{"compound": "BaCa2Mg", "space_group": "P4/mmm", "system": "(110) surface, 8.3 Å film", "method": "HSE", "density of states within about 0.2 eV of the Fermi energy [states/eV per atom]": 1.037}